Calculated properties

With HSE06+D3(BJ), we obtain for trigonal ReS3TeV (space group P3m1) (remark: doubtful: a missing or small moment may come from starting with too little spin, or none) a density of states within about 0.2 eV of the Fermi level of 0.509 states/eV per atom. Calculations on orthorhombic C4Nb2TiW (space group Pmm2) (on the lattice of WTiMo2C4) with PBEsol yield a density of states within about 0.2 eV of the Fermi level of 0.544 states/eV per atom.